[OFR2] HfMo8Nb2 (001) in C2/m, #12, t_film = 20.6 Å: vacuum work function = 3.71 eV
[DFT-PBEsol] CoRuSc6 (100) in I4/mmm, #139, t_film = 8.9 Å: vacuum work function = 3.49 eV
[DFT-HSE06] CoSiZr (010) in Pnma, #62, t_film = 3.8 Å: vacuum work function = 4.03 eV
[DFT-PBEsol] Mn2CoZn in P4mm, (110) surface, 8.0 Å film (remark: doubtful): vacuum work function = 4.82 eV
[DFT-r2SCAN] Hf4N5Ti (100) in I4/m, #87, t_film = 3.5 Å: vacuum work function = 2.70 eV
[DFT-HSE06] In2Pd4Ti3 (10-10) in P-3m1, #164, t_film = 7.7 Å: vacuum work function = 4.14 eV
[DFT-HSE06] Au6Mg2Pd (010) in C2/m, #12, t_film = 3.9 Å: vacuum work function = 4.62 eV
[DFT-r2SCAN] Zr2S in P-3m1, (11-20) surface, 14.1 Å film: vacuum work function = 3.27 eV
[v2-sregTM] AgGaSr2 (110) in P4/mmm, #123, t_film = 5.4 Å: vacuum work function = 2.64 eV
[r2SCAN+SOC] HfAgCuIn in F-43m, (110) surface, 6.9 Å film: vacuum work function = 4.53 eV
[DFT-r2SCAN] MoNiTi2 (110) in P4/mmm, #123, t_film = 8.7 Å: vacuum work function = 4.29 eV
[DFT (LDA)] Zr4CN3 in P4/mmm, (110) surface, 4.6 Å film: vacuum work function = 2.99 eV
[DFT-HSE06] Nb3TaTi2 (010) in P-1, #2, t_film = 10.7 Å: vacuum work function = 3.64 eV
[DFT-PBEsol] AuCu3-type Pd3Y (111), t_film = 7.0 Å: vacuum work function = 4.20 eV
[r2SCAN+SOC] Co2Ga2Sr (100) in I4/mmm, #139, t_film = 4.1 Å: vacuum work function = 3.30 eV
[DFT-PBEsol] CoNi2Ta (100) in I-4m2, #119, t_film = 5.4 Å: vacuum work function = 4.56 eV
[DFT-r2SCAN] CaCuAl, (100) film, about 14 Å thick (on the ordered crystal's own axes), with Zn for the outermost Cu: vacuum work function = 4.04 eV
[DFT-HSE06] Ba5In4Mg4 (101) in C2/m, #12, t_film = 9.4 Å (remark: doubtful: the cells may differ in a second way, such as a distortion that only some of them made, so their differences needn't come from the stated change): vacuum work function = 2.27 eV
[DFT-r2SCAN] Al3CoIrRh (110) in P4mm, #99, t_film = 4.2 Å (remark: doubtful: the k-mesh, or the interpolation on it, may be too coarse): vacuum work function = 4.82 eV
[DFT-r2SCAN] GaNi6Zn8 (10-11) in R-3, #148, t_film = 11.1 Å: vacuum work function = 4.36 eV
[DFT-PBEsol] Au4Pd3Y (100) in I4/mmm, #139, t_film = 10.2 Å: vacuum work function = 4.62 eV
[DFT-HSE06] BiGe2HfO8 (100) in I-4m2, #119, t_film = 10.2 Å: vacuum work function = 7.21 eV
[DFT-r2SCAN] URuB4 in Cmmm, (010) surface, 9.3 Å film: vacuum work function = 3.13 eV
[DFT-PBEsol] CoRhSnTi (110) in F-43m, #216, t_film = 8.7 Å (remark: not the ground state): vacuum work function = 4.34 eV